First-principles data

With RPBE, we obtain for Al$_{2}$O$_{3}$ in R-3c, rhombohedral (corundum prototype, shear system (01-12)[01-1-1], all other strains free to relax) (remark: not checked against measurements) an engineering shear strain at the peak stress of 24.5 %.
With GGA-PBEsol, we obtain for W in Im-3m, cubic (fully relaxed (112)[11-1] shear deformation) (remark: not checked against measurements; in r2SCAN an instability sets in before the peak) an engineering shear strain at the peak stress of 35 %.
With r²SCAN, we obtain for SiC in F-43m, cubic (fully relaxed (111)[-1-12] shear deformation) (remark: not checked against measurements) an engineering shear strain at the peak stress of 30.4 %.
Calculations on Ga2O3 in C2/m (β-gallia-type structure, axes b < c < a, β = 104°, in shear on (100) along [010], other stresses relaxed) with RPBE (remark: not checked against measurements; the functionals may not fail in the same way; in r2SCAN an instability sets in before the peak; the crystal gives way abruptly) yield an engineering shear strain at the peak stress of 9.2 %.
With RPBE, we obtain for Mo in Im-3m, cubic (fully relaxed (001)[100] shear deformation) (remark: not checked against measurements) an engineering shear strain at the peak stress of 24.5 %.
With GGA-PBEsol, we obtain for Ir in Fm-3m, cubic (fully relaxed (111)[11-2] shear deformation) (remark: not checked against measurements; in r2SCAN an instability sets in before the peak) an engineering shear strain at the peak stress of 15.3 %.
With RPBE, we obtain for HfO$_{2}$ in P2$_{1}$/c, monoclinic (baddeleyite structure, a < b < c, β = 100°, (110)[001] shear, all other stress components relaxed) (remark: not checked against measurements) an engineering shear strain at the peak stress of 10.5 %.
Calculations on NbN in Fm-3m, cubic (fully relaxed (111)[11-2] shear deformation) with GGA-PBEsol (remark: not checked against measurements; in r2SCAN the structure is unstable, or nearly so, even before it's strained; earlier instabilities weren't tested) yield an engineering shear strain at the peak stress of 10.5 %.
With rev-vdW-DF2, we obtain for C in P6$_{3}$/mmc, hexagonal (graphitic lattice, [1-100] shear loading on (0001), otherwise stress-free) (remark: not checked against measurements; so low a stress is rough, and there may be a later peak) an engineering shear strain at the peak stress of 6.6 %.
With r²SCAN, we obtain for GaN in P63mc (wurtzite structure, in shear on (0001) along [2-1-10], other stresses relaxed) (remark: not checked against measurements) an engineering shear strain at the peak stress of 31.5 %.
Calculations on CdTe in F-43m, cubic (fully relaxed (111)[1-10] shear deformation) with RPBE (remark: not checked against measurements) yield an engineering shear strain at the peak stress of 38.5 %.
Calculations on MgO in Fm-3m, cubic (fully relaxed (001)[100] shear deformation) with r²SCAN (remark: not checked against measurements) yield an engineering shear strain at the peak stress of 24.5 %.
With GGA-PBEsol, we obtain for SrTiO$_{3}$ in Pm-3m, cubic (Pm-3m perovskite, shear plane (001), shear direction [110], all other stresses zero) (remark: not checked against measurements; in r2SCAN the structure is unstable, or nearly so, even before it's strained; earlier instabilities weren't tested) an engineering shear strain at the peak stress of 35 %.
Calculations on Ti in P6$_{3}$/mmc, hexagonal (fully relaxed (0001)[1-100] shear deformation) with GGA-PBEsol (remark: not checked against measurements; in r2SCAN the structure is unstable, or nearly so, even before it's strained; sensitive to the electronic smearing; earlier instabilities weren't tested) yield an engineering shear strain at the peak stress of 17.5 %.
Calculations on Ru in P6$_{3}$/mmc, hexagonal (fully relaxed (10-10)[-12-10] shear deformation) with r²SCAN (remark: not checked against measurements; in r2SCAN an instability sets in before the peak) yield an engineering shear strain at the peak stress of 17.5 %.
Calculations on WSi$_{2}$ in I4/mmm, tetragonal (C11b-type structure, fully relaxed shear deformation in the (010)[100] system) with RPBE (remark: not checked against measurements; in r2SCAN an instability sets in before the peak) yield an engineering shear strain at the peak stress of 28 %.
With RPBE, we obtain for Pt in Fm-3m, cubic (fully relaxed (110)[001] shear deformation) (remark: not checked against measurements; sensitive to the electronic smearing; in r2SCAN an instability sets in before the peak) an engineering shear strain at the peak stress of 16 %.
With GGA-PBEsol, we obtain for BN in F-43m (in shear on (111) along [11-2], other stresses relaxed) (remark: not checked against measurements) an engineering shear strain at the peak stress of 35 %.
Calculations on TaN in Fm-3m, cubic (fully relaxed (110)[1-10] shear deformation) with r²SCAN (remark: not checked against measurements; in r2SCAN the structure is unstable, or nearly so, even before it's strained; earlier instabilities weren't tested) yield an engineering shear strain at the peak stress of 13 %.
Calculations on Au in Fm-3m, cubic (fully relaxed (001)[110] shear deformation) with GGA-PBEsol (remark: not checked against measurements; in r2SCAN an instability sets in before the peak) yield an engineering shear strain at the peak stress of 15.3 %.
With r²SCAN, we obtain for Pd in Fm-3m (in shear on (111) along [1-10], other stresses relaxed) (remark: not checked against measurements; a lower, probably false magnetic state was set aside) an engineering shear strain at the peak stress of 17.5 %.
With r²SCAN, we obtain for GaAs in F-43m (in shear on (001) along [100], other stresses relaxed) (remark: not checked against measurements) an engineering shear strain at the peak stress of 29.9 %.
Calculations on Cu in Fm-3m, cubic (fully relaxed (111)[11-2] shear deformation) with GGA-PBEsol (remark: not checked against measurements) yield an engineering shear strain at the peak stress of 14 %.
Calculations on RuAl in Pm-3m (in shear on (110) along [1-10], other stresses relaxed) with r²SCAN (remark: not checked against measurements) yield an engineering shear strain at the peak stress of 23.5 %.
Calculations on LiNbO$_{3}$ in R3c, rhombohedral (LiNbO$_{3}$-type phase, under pure shear stress on (11-20) along [1-100]) with r²SCAN (remark: not checked against measurements) yield an engineering shear strain at the peak stress of 17.5 %.
With GGA-PBEsol, we obtain for AlN in P6$_{3}$mc, hexagonal (B4 structure, fully relaxed (pure) shear in the (11-20)[0001] system) (remark: not checked against measurements; in r2SCAN an instability sets in before the peak) an engineering shear strain at the peak stress of 28 %.
Calculations on LiTaO$_{3}$ in R3c, rhombohedral (LiNbO$_{3}$-type phase, under pure shear stress on (01-12) along [0-111]) with r²SCAN (remark: not checked against measurements) yield an engineering shear strain at the peak stress of 17.5 %.
With RPBE, we obtain for Ni in Fm-3m, cubic (fully relaxed (110)[1-10] shear deformation) (remark: not checked against measurements) an engineering shear strain at the peak stress of 17.5 %.
With GGA-PBEsol, we obtain for ZnO in P6$_{3}$mc, hexagonal (B4 structure, fully relaxed (pure) shear in the (10-11)[-12-10] system) (remark: not checked against measurements) an engineering shear strain at the peak stress of 26.9 %.
With GGA-PBEsol, we obtain for NiAl in Pm-3m, cubic (fully relaxed (110)[1-11] shear deformation) (remark: not checked against measurements) an engineering shear strain at the peak stress of 33.9 %.
With GGA-PBEsol, we obtain for TiN in Fm-3m, cubic (fully relaxed (001)[100] shear deformation) (remark: not checked against measurements) an engineering shear strain at the peak stress of 29.8 %.
With RPBE, we obtain for Rh in Fm-3m (in shear on (111) along [-1-12], other stresses relaxed) (remark: not checked against measurements) an engineering shear strain at the peak stress of 21 %.